First-principles data

- La4Ti3O12 [R-3], In substituting for Ti (site 2 of 2), 1 in 6: r2SCAN unit-cell parameter a 5.608 angstrom, c lattice constant 26.26 angstrom, avg. dopant–NN distance (6 neighbors) 2.132 angstrom, relative variation of the volume per atom 1.825 %
- Sn2Ge3C [Cm]: r2SCAN unit-cell parameter a 13.20 angstrom, b lattice parameter 11.86 angstrom, c lattice constant 11.28 angstrom